At the rev-vdW-DF2 level, cyclo[C(CH3)(NCH3)N(CH3)SiH2] adsorbed on Ni/Si-terminated NiSi(010) (axes b < a < c) (remark: a bond is so stretched that an adsorbate may be little more than its pieces; some starts fell apart, so it may be short-lived) shows a r$_{max}$(Si–H), adsorbate-internal bonds of 1.64 angstrom and a silicon–nitrogen bond length in the adsorbate of 1.73 angstrom.

At the rev-vdW-DF2 level, Si$_{2}$H$_{6}$ adsorbed on the silicon-terminated (112) face of tetragonal MoSi$_{2}$ already covered with 6.5 bromine atoms per square nanometer (periodic surface cell of 1.24 square nanometres) (remark: the surface itself rearranges; the layer has a lower arrangement that the search missed) shows a r$_{max}$(Si–H), adsorbate-internal bonds of 1.50 angstrom and a Si–Si bond distance in the adsorbate of 2.35 angstrom.